Calculated properties

ZrSnS4, 2D slab, -1% uniaxial strain in its plane, at right angles to a shortest lattice vector by PBE => ionization potential 6.6 eV